First-principles data

Ni2FeB (space group Pnma, no. 62) | r2SCAN meta-GGA | ρλ figure of merit along the worst transport axis 19.7 ×10⁻¹⁶ Ω m² | degree of spin polarization of the current 58 %
MnSbTe4 (space group C2/m, no. 12) | r2SCAN+rVV10 | ρλ figure of merit along the worst transport axis 23.2 ×10⁻¹⁶ Ω m² | degree of spin polarization of the current 33 %
YMg2Zn2 (space group I4/mmm) | r2SCAN meta-GGA | ρλ figure of merit along the worst transport axis 12.2 ×10⁻¹⁶ Ω m²
Ni2LuSiH (space group Cmcm, no. 63) | r2SCAN meta-GGA | ρλ figure of merit along the worst transport axis 26.5 ×10⁻¹⁶ Ω m²
Sc5O7 (space group C2/m, no. 12) | r2SCAN meta-GGA | ρλ figure of merit along the worst transport axis 114 ×10⁻¹⁶ Ω m²
Ta2Te2Se (space group C2/m) | r2SCAN+rVV10 | ρλ figure of merit along the worst transport axis 243 ×10⁻¹⁶ Ω m²
UAgYS4 (space group Imma, no. 74) | r2SCAN+rVV10 | ρλ figure of merit along the worst transport axis 688 ×10⁻¹⁶ Ω m² | degree of spin polarization of the current 100 %
Ga3In4ZnBa2 (space group P-4m2, no. 115) | r2SCAN meta-GGA | ρλ figure of merit along the worst transport axis 47.2 ×10⁻¹⁶ Ω m²
GaAu2Y (space group P63/mmc, no. 194) | r2SCAN meta-GGA | ρλ figure of merit along the worst transport axis 17.6 ×10⁻¹⁶ Ω m²
Ag4Mg6Y (space group P-6m2, no. 187) | r2SCAN meta-GGA | ρλ figure of merit along the worst transport axis 16.4 ×10⁻¹⁶ Ω m²
Ag2RhSr4 (space group C2/m, no. 12) | r2SCAN meta-GGA | ρλ figure of merit along the worst transport axis 33.2 ×10⁻¹⁶ Ω m²
Ga3Ni2Fe (space group P4/mmm, no. 123) | r2SCAN meta-GGA | ρλ figure of merit along the worst transport axis 15.7 ×10⁻¹⁶ Ω m²
MnAgTe2 (space group P21/m, no. 11) | r2SCAN+rVV10 | ρλ figure of merit along the worst transport axis 42.1 ×10⁻¹⁶ Ω m² | degree of spin polarization of the current 100 %
Zr3PdPt2In2Ga (space group Amm2) | r2SCAN meta-GGA | ρλ figure of merit along the worst transport axis 329 ×10⁻¹⁶ Ω m²
TaVB3 (space group Cmcm) | r2SCAN meta-GGA | ρλ figure of merit along the worst transport axis 13.7 ×10⁻¹⁶ Ω m²
Tl3MnHf2Se6 (space group C2/m) | r2SCAN+rVV10 | ρλ figure of merit along the worst transport axis 228 ×10⁻¹⁶ Ω m² | degree of spin polarization of the current -14 %
Zr2V12P7 (space group P-6) | r2SCAN meta-GGA | ρλ figure of merit along the worst transport axis 43.2 ×10⁻¹⁶ Ω m² | degree of spin polarization of the current -2 %
Mn6MgAs4 (space group P-6m2, no. 187) | r2SCAN meta-GGA | ρλ figure of merit along the worst transport axis 51.1 ×10⁻¹⁶ Ω m² | degree of spin polarization of the current 21 %
TiSi (space group Cmcm, no. 63) | r2SCAN meta-GGA | ρλ figure of merit along the worst transport axis 24.5 ×10⁻¹⁶ Ω m²
MoTa2 (space group I4/mmm, no. 139) | r2SCAN meta-GGA | ρλ figure of merit along the worst transport axis 11.9 ×10⁻¹⁶ Ω m²
Cu2ScCa (space group P4/mmm, no. 123) | r2SCAN meta-GGA | ρλ figure of merit along the worst transport axis 11.8 ×10⁻¹⁶ Ω m²
Tl2Se (space group P-3m1, no. 164) | r2SCAN+rVV10 | ρλ figure of merit along the worst transport axis 567 ×10⁻¹⁶ Ω m²
AlMn5Ta2B2 (space group P4/mbm, no. 127) | r2SCAN meta-GGA | ρλ figure of merit along the worst transport axis 36.5 ×10⁻¹⁶ Ω m² | degree of spin polarization of the current 30 %
Ag2Ba4N (space group P21/m, no. 11) | r2SCAN meta-GGA | ρλ figure of merit along the worst transport axis 100 ×10⁻¹⁶ Ω m² | degree of spin polarization of the current -28 %
Ca2Cu3Al9 (space group C2/c) | r2SCAN meta-GGA | ρλ figure of merit along the worst transport axis 24.4 ×10⁻¹⁶ Ω m²
Sr2ScPd3Sb4 (space group P-4m2) | r2SCAN meta-GGA | ρλ figure of merit along the worst transport axis 89.5 ×10⁻¹⁶ Ω m²
Ir9LaSr2 (space group R-3m, no. 166) | r2SCAN meta-GGA | ρλ figure of merit along the worst transport axis 21.5 ×10⁻¹⁶ Ω m²
NiScY2 (space group Pnma, no. 62) | r2SCAN meta-GGA | ρλ figure of merit along the worst transport axis 37.2 ×10⁻¹⁶ Ω m²
LaCe3Pr2N6 (space group C2/m) | r2SCAN meta-GGA | ρλ figure of merit along the worst transport axis 39.0 ×10⁻¹⁶ Ω m²
Sn3Ag3Se8 (space group R-3m, no. 166) | r2SCAN+rVV10 | ρλ figure of merit along the worst transport axis 62.5 ×10⁻¹⁶ Ω m² | degree of spin polarization of the current -21 %
Pd2SbTe3 (space group P-3m1) | r2SCAN meta-GGA | ρλ figure of merit along the worst transport axis 18.1 ×10⁻¹⁶ Ω m²
Ti3Hf (space group Pmmn, no. 59) | r2SCAN meta-GGA | ρλ figure of merit along the worst transport axis 15.6 ×10⁻¹⁶ Ω m²